First-principles data

Ni5Y (space group P6/mmm), face: (0 0 1), rich: Ni by r2SCAN → γ_(001) (most stable termination, Ni-rich limit) 1.85 J/m^2, work function of the energetically preferred (001) termination in the nickel-rich limit 2.38 eV